Relaxed structures from a DFT study of Mo substituting for Ti at the coincidence interface of C54 TiSi2(001) with Si-terminated 3C-SiC(111)

They can include metastable forms and reference structures, such as a clean host or a free molecule. Learned potentials proposed many of the starting structures, and made any amorphous part.

A slab (C28MoSi70Ti20, net moment 1 μB), relaxed in r2SCAN with the first 23 atoms held:
119
Lattice="7.1153 4.1324 0 -7.1577 4.1324 0 0 0 36.32" pbc="T T F"
Si 2.013 2.316 14.02
Si -1.06 2.913 13.993
Si 0.956 5.28 13.977
Si -2.12 5.855 14.02
Si -0.066 8.226 14.012
Si -4.133 3.515 14.056
Si 4.022 4.667 14.057
C -3.802 5.279 14.547
C 0.277 1.771 14.618
C -0.731 4.649 14.614
C -2.76 2.281 14.693
C 5.426 3.492 14.686
C 2.333 4.121 14.692
C 1.263 7.054 14.693
Ti -1.344 1.059 16.422
Si 0.933 2.021 16.514
Si -1.376 4.418 16.481
Ti 0.907 5.341 16.52
Si -3.173 2.805 16.6
Si 2.775 3.618 16.587
Si -6.112 3.726 16.58
Si -1.448 6.82 16.588
Ti -3.806 5.271 16.728
Si 2.006 2.318 6.502
Si -1.057 2.916 6.504
Si -4.112 3.499 6.499
Si 4.035 4.677 6.502
Si 0.969 5.273 6.504
Si -2.089 5.854 6.5
Si -0.062 8.226 6.503
C 0.304 1.733 7.103
C -2.753 2.316 7.102
C 5.397 3.494 7.097
C 2.332 4.092 7.099
C -0.728 4.682 7.11
C -3.79 5.271 7.101
C 1.302 7.046 7.101
Si 0.304 1.729 9.001
Si -2.756 2.318 8.999
Si 5.394 3.498 8.995
Si 2.331 4.09 8.997
Si -0.733 4.682 9.002
Si -3.791 5.273 8.999
Si 1.302 7.044 8.999
C -1.395 1.134 9.616
C 3.695 2.912 9.617
C 0.629 3.503 9.614
C -2.432 4.091 9.619
C -5.487 4.682 9.621
C 2.664 5.857 9.62
C -0.396 6.454 9.614
Si -1.398 1.134 11.506
Si 3.695 2.909 11.511
Si 0.625 3.494 11.5
Si -2.439 4.093 11.512
Si -5.484 4.684 11.516
Si 2.671 5.859 11.511
Si -0.405 6.46 11.501
C 1.986 2.336 12.121
C -1.083 2.905 12.113
C -4.131 3.482 12.143
C 0.964 5.272 12.117
C -2.089 5.87 12.121
C -0.07 8.229 12.126
C 4.029 4.672 12.152
Ti -0.23 3.203 18.56
Si -0.166 0.466 18.717
Si -2.612 1.712 18.679
Ti -4.899 3.178 18.684
Ti 4.455 3.22 18.676
Si 2.186 4.675 18.694
Si -0.288 5.942 18.74
Si 2.101 1.779 18.829
Si -2.561 4.633 18.829
Si -0.259 1.816 20.805
Ti -2.596 3.167 20.845
Si -0.189 4.582 20.809
Ti 2.149 3.233 20.857
Si -4.969 4.566 20.863
Si 4.583 4.583 20.857
Si 2.091 5.946 20.861
Si -2.631 5.972 20.861
Ti -0.241 7.336 20.866
Ti 0.971 1.138 22.969
Si -1.362 2.548 22.972
Si 3.372 2.521 22.967
Si -3.818 3.864 22.978
Si 0.918 3.873 22.988
Si 5.688 3.876 22.976
Ti -1.418 5.257 22.969
Ti 3.343 5.274 22.984
Si 0.992 6.652 22.989
Ti -1.389 1.136 25.093
Si -3.756 2.534 25.124
Si 1.004 2.541 25.098
Si -6.199 3.857 25.104
Si -1.47 3.877 25.127
Si 3.283 3.862 25.075
Ti -3.794 5.276 25.098
Ti 0.932 5.27 25.144
Si -1.349 6.664 25.097
Mo 4.533 3.214 27.133
Si -0.121 0.554 27.207
Si -2.612 1.744 27.247
Si 2.197 4.576 27.24
Si 2.168 1.813 27.258
Ti -4.974 3.208 27.313
Ti -0.216 3.192 27.265
Si -2.646 4.611 27.299
Si -0.342 5.907 27.282
Si 0.244 7.411 29.155
Si -4.364 4.839 29.349
Si 2.376 5.765 29.329
Ti -2.504 3.064 29.369
Ti 2.177 3.205 29.399
Si 4.581 4.496 29.423
Ti -2.005 6.062 29.411
Si -0.16 1.821 29.488
Si -0.148 4.228 29.728

A slab (C28MoSi70Ti20, net moment 1 μB), relaxed in r2SCAN with the first 23 atoms held:
119
Lattice="7.1153 4.1324 0 -7.1577 4.1324 0 0 0 36.32" pbc="T T F"
Si 2.013 2.316 14.02
Si -1.06 2.913 13.993
Si 0.956 5.28 13.977
Si -2.12 5.855 14.02
Si -0.066 8.226 14.012
Si -4.133 3.515 14.056
Si 4.022 4.667 14.057
C -3.802 5.279 14.547
C 0.277 1.771 14.618
C -0.731 4.649 14.614
C -2.76 2.281 14.693
C 5.426 3.492 14.686
C 2.333 4.121 14.692
C 1.263 7.054 14.693
Ti -1.344 1.059 16.422
Si 0.933 2.021 16.514
Si -1.376 4.418 16.481
Ti 0.907 5.341 16.52
Si -3.173 2.805 16.6
Si 2.775 3.618 16.587
Si -6.112 3.726 16.58
Si -1.448 6.82 16.588
Ti -3.806 5.271 16.728
Si 2.006 2.318 6.502
Si -1.057 2.916 6.504
Si -4.112 3.499 6.5
Si 4.035 4.677 6.502
Si 0.969 5.273 6.504
Si -2.089 5.854 6.5
Si -0.062 8.226 6.503
C 0.304 1.733 7.103
C -2.753 2.316 7.102
C 5.397 3.494 7.097
C 2.332 4.092 7.099
C -0.728 4.682 7.11
C -3.79 5.271 7.101
C 1.302 7.046 7.101
Si 0.304 1.729 9.001
Si -2.756 2.318 8.999
Si 5.394 3.498 8.995
Si 2.331 4.09 8.997
Si -0.733 4.682 9.002
Si -3.792 5.273 8.999
Si 1.302 7.044 9
C -1.395 1.134 9.616
C 3.695 2.912 9.617
C 0.629 3.503 9.614
C -2.433 4.091 9.619
C -5.487 4.682 9.621
C 2.664 5.857 9.62
C -0.396 6.454 9.614
Si -1.398 1.135 11.506
Si 3.695 2.909 11.511
Si 0.625 3.494 11.501
Si -2.439 4.093 11.512
Si -5.484 4.683 11.516
Si 2.671 5.859 11.511
Si -0.405 6.46 11.501
C 1.986 2.336 12.121
C -1.083 2.905 12.113
C -4.131 3.482 12.143
C 0.964 5.272 12.117
C -2.089 5.87 12.121
C -0.07 8.229 12.126
C 4.029 4.672 12.152
Ti -0.229 3.204 18.559
Si -0.164 0.466 18.717
Si -2.61 1.715 18.68
Ti -4.899 3.18 18.683
Ti 4.455 3.222 18.679
Si 2.187 4.676 18.692
Si -0.287 5.943 18.739
Si 2.101 1.778 18.827
Si -2.561 4.633 18.831
Si -0.261 1.815 20.804
Si -0.191 4.583 20.807
Ti -2.597 3.169 20.851
Ti 2.15 3.234 20.852
Si -4.97 4.569 20.861
Si 4.582 4.586 20.863
Si 2.091 5.946 20.855
Si -2.634 5.973 20.865
Ti -0.243 7.337 20.864
Ti 0.974 1.143 22.97
Si -1.357 2.538 22.979
Si 3.368 2.535 22.973
Si -3.82 3.879 22.98
Si 0.919 3.868 22.974
Si 5.681 3.874 22.978
Ti -1.413 5.256 22.97
Ti 3.331 5.272 22.988
Si 0.99 6.653 22.976
Ti -1.401 1.123 25.109
Si -3.714 2.543 25.123
Si 0.978 2.545 25.103
Si -6.229 3.852 25.093
Si -1.464 3.859 25.123
Si 3.307 3.882 25.093
Ti -3.781 5.278 25.102
Ti 0.936 5.267 25.114
Si -1.375 6.655 25.101
Si -0.085 0.573 27.185
Si 2.112 1.809 27.219
Ti 4.472 3.125 27.189
Mo -4.965 3.235 27.248
Si -2.593 1.736 27.262
Ti -0.23 3.221 27.31
Si -2.609 4.569 27.285
Si 2.131 4.603 27.255
Si -0.3 5.928 27.253
Si 0.291 7.44 29.15
Si -4.229 4.857 29.254
Ti -2.415 3.004 29.402
Ti 2.256 3.209 29.358
Si 4.633 4.49 29.396
Si 2.417 5.829 29.356
Ti -1.792 5.915 29.368
Si -0.076 1.736 29.47
Si -0.05 4.085 29.877

A slab (C28MoSi70Ti20, net moment 1 μB), relaxed in r2SCAN with the first 23 atoms held:
119
Lattice="7.1153 4.1324 0 -7.1577 4.1324 0 0 0 36.32" pbc="T T F"
Si 2.013 2.316 14.02
Si -1.06 2.913 13.993
Si 0.956 5.28 13.977
Si -2.12 5.855 14.02
Si -0.066 8.226 14.012
Si -4.133 3.515 14.056
Si 4.022 4.667 14.057
C -3.802 5.279 14.547
C 0.277 1.771 14.618
C -0.731 4.649 14.614
C -2.76 2.281 14.693
C 5.426 3.492 14.686
C 2.333 4.121 14.692
C 1.263 7.054 14.693
Ti -1.344 1.059 16.422
Si 0.933 2.021 16.514
Si -1.376 4.418 16.481
Ti 0.907 5.341 16.52
Si -3.173 2.805 16.6
Si 2.775 3.618 16.587
Si -6.112 3.726 16.58
Si -1.448 6.82 16.588
Ti -3.806 5.271 16.728
Si 2.006 2.318 6.502
Si -1.057 2.916 6.504
Si -4.112 3.499 6.5
Si 4.035 4.677 6.501
Si 0.969 5.273 6.504
Si -2.089 5.854 6.5
Si -0.063 8.226 6.503
C 0.304 1.733 7.103
C -2.753 2.316 7.102
C 5.397 3.494 7.097
C 2.332 4.092 7.099
C -0.728 4.682 7.11
C -3.79 5.271 7.101
C 1.302 7.046 7.101
Si 0.304 1.729 9.001
Si -2.756 2.318 8.999
Si 5.394 3.498 8.995
Si 2.331 4.09 8.997
Si -0.733 4.682 9.002
Si -3.792 5.273 8.999
Si 1.302 7.043 9
C -1.395 1.134 9.616
C 3.695 2.912 9.617
C 0.629 3.503 9.614
C -2.433 4.091 9.619
C -5.487 4.682 9.621
C 2.664 5.857 9.62
C -0.396 6.454 9.614
Si -1.398 1.134 11.506
Si 3.695 2.909 11.511
Si 0.625 3.494 11.5
Si -2.439 4.093 11.512
Si -5.484 4.683 11.516
Si 2.671 5.859 11.511
Si -0.405 6.46 11.501
C 1.986 2.336 12.121
C -1.083 2.905 12.113
C -4.131 3.482 12.143
C 0.964 5.272 12.117
C -2.089 5.87 12.121
C -0.07 8.229 12.126
C 4.029 4.672 12.152
Ti -0.23 3.203 18.558
Si -0.166 0.467 18.717
Si -2.612 1.713 18.68
Ti -4.9 3.179 18.682
Ti 4.455 3.221 18.679
Si 2.185 4.675 18.694
Si -0.289 5.94 18.739
Si 2.1 1.777 18.828
Si -2.562 4.632 18.831
Si -0.265 1.815 20.803
Ti -2.6 3.168 20.85
Si -0.194 4.58 20.808
Ti 2.148 3.232 20.855
Si -4.971 4.565 20.864
Si 4.581 4.585 20.864
Si 2.09 5.945 20.858
Si -2.636 5.972 20.865
Ti -0.246 7.336 20.862
Ti 0.967 1.137 22.97
Si -1.365 2.543 22.979
Si 3.361 2.523 22.975
Si -3.824 3.865 22.985
Si 0.92 3.869 22.978
Si 5.687 3.87 22.978
Ti -1.418 5.257 22.973
Ti 3.333 5.271 22.99
Si 0.988 6.661 22.977
Ti -1.407 1.125 25.098
Si -3.751 2.539 25.141
Si 0.975 2.54 25.099
Si -6.202 3.848 25.101
Si -1.479 3.861 25.124
Si 3.323 3.866 25.087
Ti -3.785 5.27 25.102
Ti 0.93 5.272 25.11
Si -1.385 6.651 25.116
Si -0.089 0.581 27.171
Si 2.093 1.747 27.208
Ti 4.482 3.14 27.211
Si 2.126 4.592 27.188
Si -2.595 1.729 27.265
Ti -4.972 3.188 27.32
Ti -0.248 3.188 27.28
Si -2.61 4.579 27.307
Si -0.334 5.881 27.279
Si 0.164 7.469 29.119
Mo 2.224 3.181 29.177
Si -4.197 4.895 29.308
Si 2.476 5.708 29.287
Ti -2.425 2.992 29.415
Ti -1.875 5.975 29.446
Si -0.028 1.8 29.496
Si 4.553 4.436 29.543
Si -0.039 4.197 29.761

A slab (C28MoSi70Ti20, net moment 1 μB), relaxed in r2SCAN with the first 23 atoms held:
119
Lattice="7.1153 4.1324 0 -7.1577 4.1324 0 0 0 36.32" pbc="T T F"
Si 2.013 2.316 14.02
Si -1.06 2.913 13.993
Si 0.956 5.28 13.977
Si -2.12 5.855 14.02
Si -0.066 8.226 14.012
Si -4.133 3.515 14.056
Si 4.022 4.667 14.057
C -3.802 5.279 14.547
C 0.277 1.771 14.618
C -0.731 4.649 14.614
C -2.76 2.281 14.693
C 5.426 3.492 14.686
C 2.333 4.121 14.692
C 1.263 7.054 14.693
Ti -1.344 1.059 16.422
Si 0.933 2.021 16.514
Si -1.376 4.418 16.481
Ti 0.907 5.341 16.52
Si -3.173 2.805 16.6
Si 2.775 3.618 16.587
Si -6.112 3.726 16.58
Si -1.448 6.82 16.588
Ti -3.806 5.271 16.728
Si 2.006 2.319 6.502
Si -1.057 2.916 6.504
Si -4.112 3.499 6.5
Si 4.035 4.677 6.502
Si 0.969 5.273 6.504
Si -2.089 5.854 6.5
Si -0.062 8.227 6.503
C 0.304 1.733 7.103
C -2.753 2.316 7.102
C 5.397 3.494 7.097
C 2.332 4.092 7.099
C -0.728 4.682 7.11
C -3.79 5.272 7.101
C 1.302 7.046 7.101
Si 0.304 1.729 9.001
Si -2.756 2.318 8.999
Si 5.394 3.498 8.995
Si 2.331 4.09 8.997
Si -0.733 4.682 9.002
Si -3.791 5.273 8.999
Si 1.302 7.044 9
C -1.395 1.134 9.616
C 3.695 2.912 9.617
C 0.629 3.503 9.614
C -2.433 4.092 9.619
C -5.487 4.682 9.621
C 2.664 5.857 9.62
C -0.396 6.454 9.614
Si -1.398 1.135 11.506
Si 3.695 2.909 11.511
Si 0.625 3.494 11.501
Si -2.439 4.093 11.512
Si -5.484 4.684 11.516
Si 2.671 5.859 11.511
Si -0.405 6.46 11.501
C 1.986 2.336 12.121
C -1.083 2.905 12.113
C -4.131 3.482 12.143
C 0.964 5.272 12.117
C -2.089 5.87 12.121
C -0.07 8.229 12.126
C 4.029 4.672 12.152
Ti -0.231 3.202 18.559
Si -0.168 0.466 18.717
Si -2.612 1.711 18.68
Ti -4.9 3.177 18.683
Ti 4.454 3.22 18.678
Si 2.184 4.673 18.694
Si -0.29 5.94 18.738
Si 2.101 1.776 18.828
Si -2.561 4.631 18.83
Si -0.264 1.815 20.803
Ti -2.601 3.166 20.849
Si -0.192 4.579 20.809
Ti 2.148 3.229 20.855
Si -4.971 4.564 20.863
Si 4.581 4.58 20.862
Si 2.089 5.942 20.859
Si -2.635 5.97 20.866
Ti -0.244 7.334 20.861
Ti 0.968 1.135 22.968
Si -1.369 2.542 22.974
Si 3.364 2.522 22.975
Si -3.818 3.869 22.986
Si 0.92 3.867 22.982
Si 5.687 3.864 22.976
Ti -1.417 5.256 22.975
Ti 3.335 5.271 22.989
Si 0.987 6.653 22.979
Ti -1.403 1.124 25.084
Si -3.767 2.539 25.131
Si 0.993 2.537 25.094
Si -6.201 3.846 25.099
Si -1.467 3.863 25.121
Si 3.313 3.865 25.091
Ti -3.79 5.271 25.105
Ti 0.932 5.269 25.122
Si -1.376 6.656 25.117
Si -0.077 0.611 27.162
Si -2.63 1.682 27.223
Si 2.128 1.798 27.248
Ti 4.488 3.157 27.201
Si 2.138 4.575 27.234
Ti -4.974 3.215 27.324
Ti -0.22 3.212 27.256
Si -2.595 4.629 27.291
Si -0.351 5.882 27.284
Si 0.135 7.478 29.096
Mo -2.514 3.041 29.197
Si -4.227 4.888 29.337
Si 2.45 5.76 29.339
Ti 2.153 3.21 29.396
Si -0.188 1.839 29.465
Si 4.588 4.51 29.474
Ti -1.926 6.048 29.487
Si -0.193 4.219 29.771

A slab (C28MoSi70Ti20, net moment 7 μB), relaxed in r2SCAN with the first 23 atoms held:
119
Lattice="7.1153 4.1324 0 -7.1577 4.1324 0 0 0 36.32" pbc="T T F"
Si 2.013 2.316 14.02
Si -1.06 2.913 13.993
Si 0.956 5.28 13.977
Si -2.12 5.855 14.02
Si -0.066 8.226 14.012
Si -4.133 3.515 14.056
Si 4.022 4.667 14.057
C -3.802 5.279 14.547
C 0.277 1.771 14.618
C -0.731 4.649 14.614
C -2.76 2.281 14.693
C 5.426 3.492 14.686
C 2.333 4.121 14.692
C 1.263 7.054 14.693
Ti -1.344 1.059 16.422
Si 0.933 2.021 16.514
Si -1.376 4.418 16.481
Ti 0.907 5.341 16.52
Si -3.173 2.805 16.6
Si 2.775 3.618 16.587
Si -6.112 3.726 16.58
Si -1.448 6.82 16.588
Ti -3.806 5.271 16.728
Si 2.005 2.319 6.498
Si -1.055 2.909 6.499
Si -4.116 3.5 6.498
Si 4.033 4.681 6.498
Si 0.972 5.271 6.499
Si -2.091 5.861 6.495
Si -0.061 8.222 6.5
C 0.308 1.728 7.106
C -2.753 2.319 7.103
C 5.396 3.499 7.101
C 2.334 4.09 7.103
C -0.728 4.681 7.101
C -3.789 5.272 7.103
C 1.303 7.042 7.105
Si 0.305 1.727 9.002
Si -2.756 2.319 9
Si 5.394 3.499 8.996
Si 2.332 4.089 8.999
Si -0.733 4.682 8.997
Si -3.791 5.273 8.999
Si 1.302 7.042 9.002
C -1.395 1.135 9.617
C 3.696 2.912 9.618
C 0.629 3.503 9.613
C -2.432 4.092 9.618
C -5.486 4.681 9.623
C 2.665 5.856 9.621
C -0.397 6.454 9.614
Si -1.398 1.135 11.507
Si 3.695 2.909 11.511
Si 0.625 3.495 11.499
Si -2.438 4.093 11.511
Si -5.484 4.683 11.517
Si 2.671 5.859 11.512
Si -0.405 6.46 11.5
C 1.986 2.336 12.121
C -1.083 2.905 12.113
C -4.13 3.482 12.143
C 0.964 5.272 12.117
C -2.089 5.869 12.121
C -0.07 8.229 12.125
C 4.03 4.672 12.152
Ti -0.23 3.203 18.56
Si -0.166 0.465 18.717
Si -2.612 1.712 18.679
Ti -4.9 3.178 18.684
Ti 4.455 3.22 18.676
Si 2.185 4.674 18.694
Si -0.289 5.942 18.74
Si 2.1 1.779 18.829
Si -2.561 4.632 18.829
Si -0.26 1.815 20.805
Ti -2.598 3.167 20.845
Si -0.19 4.581 20.81
Ti 2.148 3.232 20.857
Si -4.97 4.565 20.863
Si 4.582 4.582 20.857
Si 2.09 5.945 20.861
Si -2.632 5.971 20.861
Ti -0.242 7.335 20.866
Ti 0.97 1.137 22.97
Si -1.364 2.547 22.972
Si 3.37 2.52 22.967
Si -3.82 3.864 22.978
Si 0.917 3.872 22.988
Si 5.686 3.876 22.976
Ti -1.419 5.256 22.969
Ti 3.341 5.274 22.985
Si 0.991 6.651 22.989
Ti -1.391 1.135 25.092
Si -3.759 2.533 25.125
Si 1.002 2.54 25.098
Si -6.201 3.856 25.105
Si -1.473 3.876 25.127
Si 3.281 3.861 25.075
Ti -3.796 5.275 25.099
Ti 0.93 5.269 25.144
Si -1.351 6.663 25.097
Mo 4.532 3.213 27.133
Si -0.121 0.555 27.205
Si -2.614 1.742 27.248
Si 2.194 4.574 27.24
Si 2.166 1.811 27.258
Ti -4.977 3.206 27.315
Ti -0.218 3.191 27.266
Si -2.648 4.61 27.299
Si -0.344 5.904 27.282
Si 0.234 7.413 29.152
Si 2.374 5.762 29.328
Ti -2.506 3.063 29.369
Ti 2.177 3.203 29.399
Si 4.58 4.494 29.424
Si -4.364 4.839 29.35
Ti -2.008 6.06 29.413
Si -0.161 1.821 29.488
Si -0.15 4.229 29.729

A slab (C28MoSi70Ti20, net moment 6.6 μB), relaxed in r2SCAN with the first 23 atoms held:
119
Lattice="7.1153 4.1324 0 -7.1577 4.1324 0 0 0 36.32" pbc="T T F"
Si 2.013 2.316 14.02
Si -1.06 2.913 13.993
Si 0.956 5.28 13.977
Si -2.12 5.855 14.02
Si -0.066 8.226 14.012
Si -4.133 3.515 14.056
Si 4.022 4.667 14.057
C -3.802 5.279 14.547
C 0.277 1.771 14.618
C -0.731 4.649 14.614
C -2.76 2.281 14.693
C 5.426 3.492 14.686
C 2.333 4.121 14.692
C 1.263 7.054 14.693
Ti -1.344 1.059 16.422
Si 0.933 2.021 16.514
Si -1.376 4.418 16.481
Ti 0.907 5.341 16.52
Si -3.173 2.805 16.6
Si 2.775 3.618 16.587
Si -6.112 3.726 16.58
Si -1.448 6.82 16.588
Ti -3.806 5.271 16.728
Si 2.005 2.319 6.498
Si -1.055 2.909 6.499
Si -4.116 3.5 6.498
Si 4.033 4.681 6.497
Si 0.972 5.271 6.499
Si -2.091 5.861 6.495
Si -0.061 8.222 6.5
C 0.308 1.728 7.106
C -2.753 2.319 7.103
C 5.396 3.499 7.101
C 2.334 4.09 7.103
C -0.729 4.681 7.101
C -3.789 5.272 7.103
C 1.302 7.042 7.105
Si 0.305 1.727 9.002
Si -2.756 2.319 9
Si 5.394 3.499 8.996
Si 2.332 4.089 8.999
Si -0.733 4.682 8.997
Si -3.791 5.272 8.999
Si 1.302 7.042 9.002
C -1.395 1.135 9.617
C 3.696 2.911 9.618
C 0.629 3.503 9.613
C -2.432 4.092 9.618
C -5.486 4.681 9.623
C 2.665 5.856 9.621
C -0.397 6.453 9.614
Si -1.398 1.135 11.507
Si 3.695 2.909 11.511
Si 0.625 3.495 11.499
Si -2.438 4.093 11.511
Si -5.484 4.683 11.517
Si 2.671 5.859 11.512
Si -0.405 6.46 11.5
C 1.986 2.336 12.121
C -1.083 2.905 12.113
C -4.13 3.482 12.143
C 0.964 5.272 12.117
C -2.089 5.87 12.121
C -0.07 8.229 12.125
C 4.029 4.672 12.152
Ti -0.23 3.203 18.555
Si -0.166 0.468 18.716
Si -2.612 1.713 18.679
Ti -4.9 3.178 18.684
Ti 4.455 3.22 18.682
Si 2.185 4.674 18.693
Si -0.288 5.941 18.738
Si 2.1 1.778 18.828
Si -2.561 4.63 18.831
Si -0.264 1.814 20.799
Si -0.193 4.581 20.805
Ti -2.598 3.167 20.851
Ti 2.149 3.231 20.856
Si -4.971 4.565 20.863
Si 4.582 4.585 20.863
Si 2.093 5.943 20.858
Si -2.632 5.969 20.867
Ti -0.245 7.336 20.858
Ti 0.965 1.134 22.967
Si -1.359 2.543 22.976
Si 3.367 2.519 22.974
Si -3.824 3.87 22.985
Si 0.916 3.873 22.976
Si 5.688 3.863 22.974
Ti -1.413 5.258 22.976
Ti 3.337 5.274 22.99
Si 0.99 6.659 22.971
Ti -1.418 1.13 25.085
Si -3.766 2.548 25.131
Si 1.033 2.542 25.083
Si -6.199 3.854 25.1
Si -1.514 3.857 25.128
Si 3.325 3.862 25.082
Ti -3.788 5.272 25.111
Ti 0.934 5.271 25.116
Si -1.381 6.645 25.119
Si -0.105 0.596 27.143
Si -2.587 1.774 27.248
Si 2.136 1.788 27.227
Mo -0.208 3.179 27.2
Ti 4.524 3.175 27.223
Si 2.125 4.532 27.19
Ti -4.993 3.195 27.34
Si -2.62 4.611 27.321
Si -0.358 5.823 27.311
Si 0.043 7.512 29.067
Ti 2.184 3.2 29.349
Si -4.302 4.897 29.327
Si 2.361 5.688 29.255
Ti -2.531 3.042 29.363
Si -0.161 1.875 29.459
Si 4.592 4.517 29.513
Ti -2.016 6.059 29.53
Si -0.155 4.259 29.644
